Task: estimate the DFT (PBE) result for the neutral indium vacancy (V_In) in tetragonal InPd (P4/mmm) (32-atom supercell at +1% equibiaxial strain parallel to (001), In-rich growth conditions).
Answer: formation energy 1.21 eV

Task: estimate the PW91 result for monoclinic ZnMg3Cd4Se3Te5 (Pm).
Answer: hole mass (harmonic mean over directions) 0.293 m_e